Calculated properties

HfHO (P-4m2, #115) was studied in DFT (r2SCAN), where its average volume per atom equals 10 A^3/atom.
AlBN2 (P21, #4) was studied in DFT (r2SCAN), where its average volume per atom equals 9 A^3/atom.
Within DFT (r2SCAN), TaFe2Rh (F-43m) is found to have a calculated band gap of 0.0 eV.
Sr2NiO4(211) (Fd-3m, #227) was studied in DFT (r2SCAN), where its γ_surf equals 0.1 J/m2.
Within DFT (r2SCAN), Mg5ZnTi4V2N12 (C2/m, #12) is found to have a bulk modulus K of 193 GPa.
Within DFT (r2SCAN), MgFeAg2 (Cmcm, #63) (remark: the magnetic order is undecided) is found to have a maximum magnetic moment on an individual atom of 2.95 Bohr magnetons, a magnetization of 0.49 T, a magnitude of the spin polarization at the Fermi level of 27 % and an energy of the lowest non-ferromagnetic order relative to the ferromagnetic state of 0.0 meV per magnetic atom.
Ti2WO7 (P2/c, #13) was studied in r2SCAN+rVV10, where its average volume per atom equals 11 A^3/atom.
Within DFT (r2SCAN), Sr4CoFeN4 (Amm2, #38) is found to have a ΔHf of -0.7 eV atom⁻¹.